theta-Al2O3 (C2/m), (100) surface, on: cation / r²SCAN / adsorption energy for H₂O bound to a cationic metal or metalloid centre -0.69 eV / adsorption energy for NH₃ bound to a cationic metal or metalloid centre -0.84 eV / cation-site adsorption energy of H₂O relative to that of NH₃ 0.14 eV
V₂HfO₆ (C2/m) / HSE06 / volume 13.6 Å³ per atom